Calculated properties

Compound  Symmetry  Case  Method  Remark  Result
Hf17Ge18(001) slab  #4  -  RPBE  -  hydrogen adsorption energy calculated with the RPBE functional -0.30 eV; nitrogen adsorption energy calculated with the RPBE functional -0.92 eV; ΔE_H* − ΔE_N* (RPBE) 0.63 eV
Sc2TiO5  #14  -  r2SCAN  -  ρ_calc 3.61 g cm⁻³; energy relative to the most stable decomposition products -22 meV per atom; atomisation energy per atom 7.05 eV per atom
PrB2C2(112) slab  #127  -  r2SCAN  -  surface energy σ 1.77 J m-2
LiMgCdGaO4  Pc  -  G0W0 with the Bethe-Salpeter equation (from r2SCAN)  -  theoretical optical bandgap at the G0W0/BSE level 4.21 eV; lowest direct exciton energy (G0W0+BSE) 4.24 eV; theoretical binding energy of the exciton associated with the optical gap 0.37 eV
GaVO4 (gallium orthovanadate)  #63  -  r2SCAN  -  self-trapping energy EST for electrons 0.61 eV; separation between the self-trapped electron level and the bottom of the conduction band 1.51 eV
Tb5NiBi2  Pnma  (011) surface  r2SCAN  -  work function Φ 3.34 eV
CdZnBe2Te4  I-4  -  HSE06  -  theoretical minimum direct band gap 2.86 eV
Ca2(O2)(OH)2  #166  -  r2SCAN  -  enthalpy of formation -2.02 eV per atom
K2TlIn9Ga6O24  #164  -  r2SCAN  -  shear modulus 65 GPa; elastic modulus 171 GPa
Zr3Co4Ge2Si2  #71  -  r2SCAN  -  bulk elastic modulus 162 GPa
BaAg2Te2  Pnma  -  HSE06+D3  -  theoretical minimum direct band gap 1.57 eV; theoretical electronic band gap Eg with SOC included 1.37 eV; ρ_calc 7.14 g cm⁻³; energy relative to the most stable decomposition products -21 meV per atom
BaZnO2 (barium zinc oxide)  #122  -  r2SCAN  -  enthalpy of formation -2.17 eV per atom
LiZr2Ag2Al  P4/mmm  -  r2SCAN  -  magnetic moment per atom 0.00 μB per atom
NiCuAl3(10-12) slab  #164  -  the study of adsorption in HSE06+D4 (starting from r2SCAN's structures)  -  ΔE_ads of H (HSE06-D4) -0.28 eV
Fe2Al2N(102) slab  #115  -  r2SCAN  -  surface energy σ 1.61 J m-2
La2GaAlO6  R-3  -  r2SCAN  -  ρ_calc 6.89 g cm⁻³; energy relative to the most stable decomposition products 4 meV per atom; atomisation energy per atom 6.42 eV per atom
K7Mo3O13  #2  -  r2SCAN+U  the magnetic order is undecided  maximum local magnetic moment 0.92 Bohr magnetons; magnetisation μ0M 0.03 T; lowest energy among non-FM spin configurations, referenced to FM 0.0 meV per magnetic atom
Mn4CrO8  #12  -  r2SCAN+U  -  shear modulus 59 GPa; elastic modulus 149 GPa
GeS2 (germanium disulphide)  #122  -  r2SCAN  -  clamped-ion permittivity ε∞ computed with the r2SCAN functional 1.80
ScHf3C4  #10  -  r2SCAN  -  magnetic moment per atom 0.00 μB per atom
GdAg8Hg15ZnB7Se32  #81  -  r2SCAN+rVV10  -  enthalpy of formation -0.24 eV per atom
Mn2Fe3Sb4  #84  -  r2SCAN  -  maximum local magnetic moment 3.49 Bohr magnetons; magnetisation μ0M 0.95 T; Fermi-level spin polarization magnitude 42 %; lowest energy among non-FM spin configurations, referenced to FM 57.7 meV per magnetic atom
Na2Th2Ir5Si5  #129  -  r2SCAN+rVV10  -  Wulff-averaged surface energy 0.72 J m-2; area fraction of the dominant facet family in the Wulff shape 71 %; Wulff shape flatness 4.62; elongation of the equilibrium crystal habit 1; sphericity of the equilibrium crystal shape 0.63; formation energy E_f of 5 nm NPs -0.765 eV per atom
V4Fe2Pt3  #139  -  r2SCAN  the magnetic order is undecided  maximum local magnetic moment 2.46 Bohr magnetons; magnetisation μ0M 0.43 T; Fermi-level spin polarization magnitude 11 %; lowest energy among non-FM spin configurations, referenced to FM 3 meV per magnetic atom